Task: estimate the HSE result for a nanosheet of CrGaS2Cl2 (keeping the CrGaS2Br2 lattice) (remark: doubtful).
Answer: electron affinity (EA) 5.36 eV

Task: estimate the GGA-PBEsol result for Ba2AlTaO6 (space group Fm-3m) (started as R-3).
Answer: atomic volume 12.5 Å³/atom

Q: What does GGA-PBE give for indium copper oxide (In3Cu5O4) (space group C2/m)?
A: The E_form is -0.41 eV atom⁻¹.

Q: What does r²SCAN give for scandium indium aluminum nitride (Sc3In3AlN7) (space group Cm) (biaxially strained by +3% in the (001) plane)?
A: The first-shell Al bond distance (max.) is 2.330 Å and the out-of-plane strain ε⊥ for the (001) orientation is -1.441 %.

Task: estimate the GGA-PBE result for gallium(III) antimonide (GaSb) (space group Pmmn).
Answer: atomic volume 24.2 Å³/atom

Task: estimate the SCAN result for lanthanum silver vanadium oxide (LaAgV2O6) (space group P4/mmm).
Answer: DOS within ~0.2 eV of EF 0.245 states/eV per atom, spin polarization P close to the Fermi level 99.79 % and maximum local spin moment 1.063 Bohr magnetons

Q: What does PET-OMat-S+D3(BJ) (machine-learned potential) give for In2AsP (space group P-4m2)?
A: The softest optical mode frequency at q = 0 (negative if unstable) is 55.17 cm⁻¹.

Q: What does GGA-PBE give for platinum palladium nickel silicide (PtPd2NiSi4) (space group Pm) (biaxially strained by -2% in the (001) plane)?
A: The atomic volume is 14.3 Å³/atom.

Task: estimate the DFT-LDA result for Li7TaO6 (space group R3).
Answer: hole conductivity effective mass (directional harmonic mean) 1.123 m0

Task: estimate the r²SCAN result for NbMoSSe3 (space group P3m1).
Answer: DOS within ~0.4 eV of EF 0.396 states/eV per atom

Task: estimate the rigid-ion Morse (force field) result for cobalt(II) aluminate spinel (ε_biax = +3.6% in the (001) plane, all other strains zero).
Answer: strain energy Es 30.72 meV per atom and average in-plane stress (σxx + σyy)/2 (tensile > 0) 13.36 GPa

Q: What does GGA-PBE give for Ga4Sb3P (space group P-43m)?
A: The density ρ is 5.088 g/cc, the mean nearest-neighbour distance is 2.544 Å, the unit-cell parameter a is 6.040 Å and the mean distance between the gallium site and the 4 closest atoms is 2.618 Å.